DFT results

Ag6NbCl12 (R-3); r2SCAN+rVV10; Ag 4d projected DOS at the Fermi level (states/eV per Ag atom): 0.66; Nb 4d projected DOS at the Fermi level (states/eV per Nb atom): 0.20; Cl 3p projected DOS at the Fermi level (states/eV per Cl atom): 0.36
Zr12AlSn3 (P4/mmm); DFT-r2SCAN; real part of the dielectric function at 633 nm: -2.0; dielectric loss factor ε″ at 633 nm wavelength: 17
YHfIrO6 (P-31c); DFT-r2SCAN; Y 4d orbital occupancy per atom: 1.1; Y 4d-band center vs. VBM (occupied states): -4.10 eV; Hf 5d orbital occupancy per atom: 1.7; Hf 5d-band center vs. VBM (occupied states): -4.54 eV; Ir 5d orbital occupancy per atom: 6.3; Ir 5d-band center vs. VBM (occupied states): -4.50 eV
MgRhSn4 (I4/mcm); DFT-r2SCAN; average Mg Bader charge: 1.56 e; average Rh Bader charge: -1.10 e; average Sn Bader charge: -0.12 e
platinum (Pt) (I4/mmm); DFT-r2SCAN; d_NN(Pt–Pt): 2.71 Å
TlSbO2 (C2/c); r2SCAN+rVV10; average Tl Bader charge: 0.70 e; average Sb Bader charge: 1.85 e; average O Bader charge: -1.27 e
La2YbSnO6 (R-3); DFT-r2SCAN; volume: 14.6 A^3/atom
Rb3SeF7 (P4/mbm); DFT-HSE06; theoretical VBM–CBM gap: 5.73 eV